| Formula | System | Method | Remark | Formation energy per surface charge pair from the bare film and HF, with H2O as byproduct (negative values are favorable) [eV] |
|---|---|---|---|---|
| a free-standing (001) film of 6 cation layers cut from polar orthorhombic (Pca21) ZrO2 | polar axis c, with 2 × (F⁻ added on the positive face and O replaced by F on the negative face) per 27 Å² cell, faces named by its polarization as cut | HSE06 on r2SCAN+rVV10 geometries | not checked against measurements; the film left that phase as it relaxed, and what it became depends on the search; rough, as the bare film leaves this phase | -2.635 |